DFT results

According to r2SCAN meta-GGA, Ag$_2$Pt$_5$Mg (I4/mmm) has a cell volume per atom of 15.7 Å^3/atom.
At the SevenNet-l3i5 (machine-learned potential) level, GaCu$_3$CdMg (P6$_3$mc) shows a cell volume per atom of 15.1 Å^3/atom.